Computed values

Within PBEsol on r2SCAN+rVV10 geometries, a short-circuited TiN(111)/Hf$_{0.5}$Zr$_{0.5}$O$_2$(001)/TiN(111) capacitor with a polar Pca2_1 film and Ti-terminated electrodes (8 cation planes thick, ordered alloy, rock-salt TiN strained to fit the film, abrupt single-domain model, polarization counted from cubic fluorite, polarized from bottom to top, with one O vacancy between cation planes 5 and 6 from the bottom, on a site that is fourfold in the bulk, one per 79 Å², neutral cell) (remark: not checked against measurements; the film became distorted at an interface) is found to have an uncorrected vacancy formation energy referenced to O$_2$ at 0 K of 6.01 eV. Within DD-RSH-CAM, the point defect Cr$_{\mathrm{Nb}}$ in zeta-Nb$_2$O$_5$ (remark: less sure for a partly filled d or f shell; this method missed its lab check) is found to have a (0/+) level relative to the valence band maximum of 0.53 eV, a (0/+) level's depth below the conduction band minimum of 4.44 eV, a (-/0) level relative to the valence band maximum of 1.19 eV, a (-/0) level's depth below the conduction band minimum of 3.78 eV, a (2-/-) level relative to the valence band maximum of 2.35 eV and a (2-/-) level's depth below the conduction band minimum of 2.61 eV. gas-phase ligand exchange between MoO$_2$Br$_2$ and Si$_2$H$_6$ to form MoH(O)$_2$Br and SiH$_3$SiH$_2$Br was studied in ωB97X-D3(BJ), where its entropy of reaction at 298 K and 1 bar equals 25.1 J/(mol K) and its ΣZPE(products) − ΣZPE(reactants) equals 0.1 kJ mol⁻¹. Within optB88-vdW//r2SCAN+rVV10, the reaction O-[C4H12NSi]* + Mo(NtBu)2(NMe2)2 → O-Mo(NtBu)2(NMe2)* + [C4H12NSi]NMe2 (Mo(NtBu)2(NMe2)2 = bis(tert-butylimido)bis(dimethylamido)molybdenum) at a full inhibitor layer of bis(dimethylamino)dimethylsilane (bound by SiMe2(NMe2)2 + H* → SiC4H12N* + C2H7N; 2.1 per nm²), less one molecule per cell, on amorphous SiO$_2$ with 4.1 OH/nm² (1.45 nm² cell) (remark: not checked against measurements; one patch of a glass that a learned potential made; the reference layer relaxed to a lower form; the slab has a lower form) is found to have a transition-state level, with the zero of energy at the separated reactants of 0.37 eV, an activation energy from the adsorbed state of 1.64 eV, a ΔE$_{rxn}$ (separated reactants → adsorbed products) of -0.76 eV and a net reaction energy with reactants and products at infinite separation of 0.41 eV. A Ga atom (bonded to 4 O; 3.36 Å from the defect) at an O vacancy holding two H (charge +2; as one H on metal and a hydroxyl; the missing O was bonded to 1 In, 1 Ga and 1 Zn; nearest metals In at 2.0 Å, Ga at 2.0 Å, Zn at 2.5 Å, Zn at 2.9 Å and Ga at 2.9 Å) in amorphous InGaZnO$_4$ generated with a cooling rate of 3 K/ps was studied in HSE06 on r2SCAN geometries (remark: such values missed their lab check; a learned potential made the glass), where its ⁷¹Ga QCC (C_Q) equals -11.2 MHz. Within r2SCAN+rVV10, the etch step (*Ge)2GeBr2 → the surface without it + GeBr2(g) (GeBr2 leaving; once the site has reacted with 1 Br2) on Br-terminated Ge(100)-(2×1) (one Br per dimer atom) (1.28 nm² cell) (remark: this method missed its lab check on desorption; includes the strain of a crowded layer) is found to have a rxn energy (to sep. products) of 0.45 eV. Within transition-state theory on r2SCAN+rVV10, the reaction PCl3 → PCl2* + Cl* on Si(100)-(2×1):H with one H per dimer atom (1.18 nm² cell, gas at 10 Pa) (remark: this method missed its lab check on sticking probabilities; with estimated vibrations) is found to have a log10 of the site-normalized net reaction rate in s⁻¹ at 150 °C, with competing channels neglected of -14.8, a log10 of the site-normalized net reaction rate in s⁻¹ at 250 °C, with competing channels neglected of -12.0, a log10 of the site-normalized net reaction rate in s⁻¹ at 350 °C, with competing channels neglected of -10.1 and a log10 of the site-normalized net reaction rate in s⁻¹ at 450 °C, with competing channels neglected of -8.7. an adlayer of SiCl on Rh(211) (1.07 nm² cell) was studied in RPBE//rev-vdW-DF2 (remark: the surface itself rearranges), where its average formation energy ΔE$_{form}$ per adsorbed species at 11.2 adsorbates/nm², with gaseous SiH$_4$, HCl and H$_2$ as references equals -1.62 eV. the reaction H2* + Cl* → HCl* + H* on Al-terminated RuAl(100) was studied in harmonic transition-state theory on r2SCAN+rVV10//rev-vdW-DF2 (remark: the same calculation in rev-vdW-DF2 missed its lab check on barriers; probably too high; only an estimate, as no saddle converged), where its log10 k$_{fwd}$ (s⁻¹ per site, unit coverages) at 200 °C equals -5.8, its log10 k$_{fwd}$ (s⁻¹ per site, unit coverages) at 300 °C equals -2.9 and its log10 k$_{fwd}$ (s⁻¹ per site, unit coverages) at 400 °C equals -0.8. an interstitial In atom in amorphous SiOC with 9% C and no H (mean over cells' lowest sites) was studied in HSE06 on r2SCAN geometries (remark: not checked against measurements; the glass is a bond-switching model; charge or spin leaves the guest in some cells), where its (0/+) level relative to the valence band maximum equals 4.47 eV. A Zn atom (bonded to 4 O; 2.29 Å from the defect) at an O vacancy holding two H (charge 0; as two H on metals; the missing O was bonded to 4 In; nearest metals In at 2.3 Å, In at 2.6 Å, In at 2.6 Å, In at 2.8 Å and Zn at 3.0 Å) in amorphous indium zinc oxide with an atomic In:Zn ratio of 1:2 was studied in HSE06 on r2SCAN geometries (remark: such values missed their lab check; a learned potential made the glass; the sign means little, as η is near 1), where its QCC C_Q for Zn-67 equals -24.9 MHz. The (H$_{\mathrm{i}}$ + H$_{\mathrm{i}}$) complex in β-Si$_3$N$_4$ (P6$_3$/m, #176) (charge -1, spin 1/2, about Cs symmetry) was studied in PBEsol on HSE06 geometries (remark: this charge is never the stable one), where its net unpaired spin on all hydrogen atoms combined equals 0.00 electrons, its net unpaired spin on all nitrogen atoms combined equals 0.37 electrons and its net unpaired spin on all silicon atoms combined equals 0.63 electrons. Within r2SCAN+rVV10, one iridium atom on an unsupported, defect-free monolayer of 1T-PtSe$_2$ (where it lands, in a periodic sheet of 48 atoms) is found to have a highest occupied level relative to vacuum on the atom side of -5.34 eV and a lowest unoccupied level relative to vacuum on the atom side of -5.14 eV. The point defect C$_{\mathrm{i}}$ in zincblende SiGe (an ordered alloy, net spin 1 μB at charge +1 and 0 μB at charge 0) was studied in HSE06 + one-dimensional multiphonon theory (remark: such values missed their lab check badly, and real capture can be far faster), where its σ$_p$ (direct multiphonon, 300 K, q = 0) equals 2.9e-15 cm², its σ$_p$ (direct multiphonon, 150 K, q = 0) equals 1.9e-15 cm², its σ$_p$ (direct multiphonon, 450 K, q = 0) equals 3.8e-15 cm², its C$_p$ (300 K, direct multiphonon capture, defect charge q = 0 before capture) equals 5e-08 cm³/s and its E$_a$(σ$_p$) near 300 K, q = 0 before capture equals 0.02 eV. Within rev-vdW-DF2, the reaction PH3* → PH2* + H* on Ni/Si-terminated NiSi(010) (axes b < a < c) (remark: not checked against measurements) is found to have a ΔE$_r$ (each adsorbed species calculated separately) of -0.70 eV. Within PBE0-D3(BJ)//ωB97X-D3(BJ), the gas-phase dissociative electron attachment e⁻ + MoO(NMe2)2 → MoO(NMe2)⁻ + NMe2 (remark: not checked against measurements) is found to have a thermodynamic energy threshold E$_{thr}$ at 0 K of 2.44 eV. The hop of a single Ru impurity into an adjacent Ta vacancy in cubic Ta (Im-3m, #229) (2.86 Å jump with fractional vector 0.5, 0.5, 0.5) was studied in r²SCAN (remark: not checked against measurements), where its saddle-point energy relative to the initial state equals 1.43 eV. Within PBEsol + Landauer transport, S substituting for Al at the Σ5 (310)[001] symmetric tilt grain boundary in CsCl-type NiAl (3.86 solute atoms per nm²) (remark: the same calculation in r2SCAN missed its lab check on pure metals' clean boundaries; the solute changed the boundary's structure; may not be converged) is found to have an increase in resistance-area product over the clean boundary of 0.908 fΩ m², a specific resistance of 1.46 fΩ m², an average reflection probability R of 59.6 % and an area-normalised Landauer conductance, G/A of 0.4067 ×10¹⁵ S/m². An inhibitor layer of thiophene (bound by thiophene → C4H4S*) on bare tungsten(110) (1.48 nm² cell) was studied in RPBE//r2SCAN+rVV10 (remark: r2SCAN+rVV10 missed its lab check on layers' densities and losses), where its incremental reaction energy per molecule from 0 to 0.7 molecules per nm² equals -2.60 eV, its incremental reaction energy per molecule from 0.7 to 1.3 molecules per nm² equals -2.37 eV, its incremental reaction energy per molecule from 1.3 to 2 molecules per nm² equals -2.48 eV, its incremental reaction energy per molecule from 2 to 2.7 molecules per nm² equals -1.12 eV and its incremental reaction energy per molecule from 2.7 to 3.4 molecules per nm² equals 0.89 eV. Within PBE0-D3(BJ)//ωB97X-D3(BJ), gaseous Co(MeCp)(CO)2 (name: dicarbonyl(methylcyclopentadienyl)cobalt) (remark: not checked against measurements; the double hybrid and the other functionals disagree) is found to have an EA_ad of 0.59 eV and an anion VDE of 1.19 eV. Within PBE0-D3(BJ)/SMD//B3LYP-D4, Ge-Ge bond cleavage in Ge(GeH$_3$)$_2$(OH)-GeH$_3$ (a cluster model of germanium) by OH⁻ in aqueous solution (3 further explicit waters, etchant at 1 mol/L, associative path) (remark: this method missed its lab check) is found to have a relative free energy of the product complex (PC) at 25 °C, with the sum of the isolated reactants set to zero of 30.4 kJ mol⁻¹. Within r²SCAN, the point defect B$_{\mathrm{C}}$ in cubic diamond (C) (in its lowest form at each charge) is found to have a diagonal component of the isotropic elastic dipole tensor, P$_{11}$ = P$_{22}$ = P$_{33}$ (charge state -1, E$_F$ at VBM, positive for lattice expansion) of 5.0 eV. Within ωB97X-D3(BJ), the transition state for gas-phase ligand exchange between MoOCl$_4$ and Si$_2$H$_6$ to give MoH(O)Cl$_3$ and SiH$_3$SiH$_2$Cl (singlet path) is found to have a d(Mo–Cl) of the breaking bond of 2.57 Å, a Mayer bond order of the scissile molybdenum–chlorine bond of 0.58, a d(Si–H) of the breaking bond of 1.64 Å, a Mayer bond order of the scissile silicon–hydrogen bond of 0.40, a forming Mo–H bond length of 1.78 Å and a Mayer bond order of the incipient Mo···H bond of 0.48. Within r2SCAN-D4/SMD//B3LYP-D4 with no outer waters, [Cr(H$_2$O)$_6$]^3+ + C$_2$H$_3$O$_2$^- <=> [Cr(C$_2$H$_3$O$_2$)(H$_2$O)$_5$]^2+ + H$_2$O (aqueous) (ligand, in any protonation state: acetate) (remark: the same calculation in ωB97M-V/SMD missed its lab check; the method's mean absolute error on like measurements is 8.8 log units) is found to have a log10 of the association constant at 25 °C of 17.1.